First-principles data

According to DFT (r2SCAN), CsCl-type TiBe has a heat of formation of -0.16 eV atom⁻¹.

At the DFT (r2SCAN) level, Co3Pd9Te8 [C2] shows a heat of formation of -0.25 eV atom⁻¹.

At the r²SCAN+U level, MnO [P63/m] shows a D_calc of 3.68 g cm⁻³ and an energy relative to competing phases of 101 meV per atom. In the lab, MnO (cubic, Fm-3m) shows a density of 5.37 g/cm³ (298 K).

At the DFT (r2SCAN) level, Ga4Ge3 [C2/m] shows a D_calc of 5.57 g cm⁻³, an energy relative to competing phases of 52 meV per atom, an E_coh per atom of 3.23 eV atom⁻¹ and a DOS at EF of 0.16 per eV per atom.

At the DFT (r2SCAN) level, CaAl2C2 [P-3m1] shows a volume of 13.0 Å³/atom.

According to r²SCAN+rVV10, the (20-1) face of Ti2CrCoAs2 [P21/m] has an E_vac − EF of 3.69 eV.

At the r²SCAN+U level, LiMnOF [P3m1] shows a highest magnetic moment on any atom of 3.93 Bohr magnetons, a magnetic polarization J of 0.00 T and a lowest energy among non-FM spin configurations, referenced to FM of -122 meV per magnetic atom.

At the r²SCAN+rVV10 level, InNbRuS5 [P1] shows a heat of formation of -0.83 eV atom⁻¹.

At the r²SCAN, quasi-harmonic to first order level, Ir2OsO6 [P42/mnm] shows a mean linear thermal expansion coefficient at 300 K from r2SCAN of 3.2 ppm/°C, a r2SCAN average linear TEC in the range 300–1000 K of 4.6 ppm/°C, a r2SCAN Grüneisen parameter γ at 300 K of 1.02 and a (∂P/∂T)_V at 300 K (r2SCAN) of 2.78 MPa/K.

According to hybrid DFT (HSE06), TiO2-OI [Pbca] has a theoretical VBM–CBM gap of 3.62 eV. When it is measured, the band gap is 3.2 eV (brookite).

According to DFT (r2SCAN), MnCd [Pm-3m] has a shear modulus G of 29 GPa and a Young modulus of 79 GPa.

At the r²SCAN+U+rVV10 level, Pb3TiO4 [P42/mbc] shows a theoretical VBM–CBM gap of 0.00 eV.

At the r²SCAN+rVV10 level, Mn5PtAs2 [P4/nmm] shows a heat of formation of -0.45 eV atom⁻¹.

According to PBEsol+DMFT at 600 K with a fixed double counting, paramagnetic, Zr6MnSb2 [P-62m] (double counting: fixed, kelvin: 600) has a theoretical paramagnetic-phase band gap from dynamical mean-field theory of 0.0 eV, a DMFT mass renormalization of 1.30, a Sommerfeld coefficient γ per formula unit from DMFT of 40.8 mJ/(mol K²), a largest long-lived local moment along one axis in paramagnetic DMFT of 1.10 Bohr magnetons and a largest equal-time local moment ⟨m_z²⟩^(1/2) from dynamical mean-field theory (DMFT) of 2.30 Bohr magnetons.

At the the RPA on the volume (on r²SCAN's orbitals) level, Hf3O4H4 [P21/m] shows a RPA equilibrium volume of 8.74 Å³/atom.

At the DFT (r2SCAN) level, the (11-21) face of Fe6SiP2 [P-6] shows a surface formation energy of 1.33 J m⁻².

At the DFT (r2SCAN) level, the (210) face of TaRhCu [Pnma] shows a surface formation energy of 2.16 J m⁻².

According to hybrid DFT (HSE06), Rb3Ag3Bi2 [R-3m] has a theoretical VBM–CBM gap of 1.55 eV.

At the r²SCAN+U level, Cu2Ni2O5 [P-3m1] shows a net magnetic moment μ of 0.00 μB per atom.

At the DFT (r2SCAN) level, Cu2HgO3 [C2/c] shows a volume of 12.2 Å³/atom.

According to vdW-DF-cx, V2MoSe6 [P63/mmc] has a D_calc of 6.33 g cm⁻³ and a DOS at EF of 0.41 per eV per atom.

According to DFT (PBEsol), CoCrN2 [P-4m2] has a bulk modulus of 259 GPa.

According to r²SCAN+U+rVV10, Pb4Fe3ScO4(BO3)4 [P21/c] has a bulk modulus of 79 GPa.

At the DFT (r2SCAN) level, Ru2AgGe [P-1] shows a net magnetic moment μ of 0.00 μB per atom.